Ba<sub>4</sub>AsSe<sub>2</sub> (Cmcm, orthorhombic), (1 1 0) face, film 8.7 angstroms in thickness / HSE12s / ionization energy 2.04 eV